Crystal & Symmetry & Theory & Remark & Result & experiment \\
\hline
K3SmGa3B12S12I & P6322 & HSE06 & 4f levels left out & calculated smallest direct band-gap energy Eg,dir 3.42 eV & optical gap = 2.35 eV (diffuse reflectance) \\
Br2 Ti1 & P-3m1 & LDA & - & atomic volume 21.5 Å³/atom & - \\